Computed values

At the HSE06 on r2SCAN geometries level, an O atom (bonded to 1 In, 1 Ga and 1 Zn; 3.82 Å from the defect) at interstitial H (charge -1; as H on metal; nearest metals In at 1.8 Å, Ga at 2.8 Å, In at 3.1 Å, In at 3.1 Å and Zn at 3.2 Å) in amorphous InGaZnO4 of low density (4.75 g/cm³) (remark: such values missed their lab check; a learned potential made the glass; usually not the lowest form at this charge) shows a quadrupole coupling C_Q of ¹⁷O of 3.31 MHz.

According to r2SCAN with semicore states, an O atom (bonded to 1 In and 3 Zn at 1.91 to 2.34 Å) in amorphous In-Ga-Zn oxide (In:Ga:Zn = 2:1:3) (defect-free, quenched sample 1) (remark: such values missed their lab check; a learned potential made the glass) has a quadrupole coupling C_Q of ¹⁷O of -2.40 MHz.